Computed values

[PBEsol + non-self-consistent spin-orbit coupling on rescaled r²SCAN geometries] TaN (tantalum nitride) in #187, free-standing (0001) slab, 1.3 nm thick,, 9 atomic layers, Ta-terminated on both sides, ordered F adlayer of 6.7 atoms/nm² on the top surface, T = 300 K, transport along [11-20] (remark: not checked against measurements; a slightly lower magnetic state may exist; for the clean film: functionals differ widely on its moments): ratio to the clean film's ballistic conductance (along the same crystal direction) = 0.564
[RPBE on rescaled r²SCAN geometries] TiSi2 in Fddd, free-standing 1.24 nm thick (111) film, with a the shortest axis and c the longest, 20 atomic layers, both faces Si-terminated and cut 0.28 Å above the next Si layer, with 4.4 F atoms/nm² adsorbed in an ordered layer on the top face, 300 K, current along [1-10] (remark: not checked against measurements; for the clean film: partly reconstructed from the ideal cut): ratio to the clean film's ballistic conductance (along the same crystal direction) = 0.925